Simulation summary

Ba₃Mg₂In₇ [C2/m], neutral indium monovacancy (V_{In}) (7-fold site), 36-atom cell, from the pure elements by r2SCAN+SOC (remark: doubtful: it includes the strain energy of another functional's geometry) => formation energy 1.10 eV
MgCu2SnSe4 [I-42m], neutral Se vacancy, 32-atom cell, from the pure elements by HSE06 (remark: doubtful: it includes the strain energy of another functional's geometry) => formation energy 1.71 eV
Ca₃Pt₇Zn₂ [C2/m], neutral platinum monovacancy (V_{Pt}) (7-fold site), 36-atom cell, from the pure elements by rev-vdW-DF2 (remark: doubtful: it includes the strain energy of another functional's geometry) => formation energy 1.89 eV
Zr6CN2 [P-31m], neutral C interstitial, 27-atom cell, from the pure elements by r2SCAN+D3(BJ) => formation energy -2.28 eV
ScAlN2 [Pm], neutral N vacancy (site 1 of 8), 32-atom cell, from the pure elements by PBEsol => formation energy 4.59 eV
HgZnC₄N₄Se₄ [P1], neutral selenium interstitial (Seᵢ), 28-atom cell, from the pure elements by r2SCAN => formation energy 1.10 eV
bilayer manganite Sr₂LaMn₂O₇, neutral oxygen monovacancy (V_{O}) (site 2 of 3), 48-atom cell, from the pure elements by PBEsol (remark: doubtful) => formation energy 4.78 eV
Rb₂MnHgCl₆ [R3̄], neutral rubidium monovacancy (V_{Rb}), 30-atom cell, from the pure elements by PBEsol (remark: not the ground state) => formation energy 3.70 eV